{"compound": "NbV", "space_group": "Cmmm", "system": "(010) surface, 18.6 Å film", "method": "PBE", "D(E) averaged from about 0.2 eV below to about 0.2 eV above EF [states/eV per atom]": 1.499}
{"compound": "Fe2Co2PtNi(010) surface", "space_group": "Amm2", "system": "5.5 Å thin film", "method": "r2SCAN", "D(E) averaged from about 0.2 eV below to about 0.2 eV above EF [states/eV per atom]": 0.739, "spin polarization around the Fermi energy [%]": -66.85, "maximum site-projected spin moment [μB]": 3.186}
{"compound": "Ti2Ag", "system": "(001) surface slab, thickness ≈ 12 Å, Hf substituted for the outermost Ti", "method": "LDA", "D(E) averaged from about 0.2 eV below to about 0.2 eV above EF [states/eV per atom]": 1.084}
{"compound": "HfSnSe4", "space_group": "P2/m", "system": "2D slab, 1-layer slab", "method": "PBE", "D(E) averaged from about 0.2 eV below to about 0.2 eV above EF [states/eV per atom]": 0.198}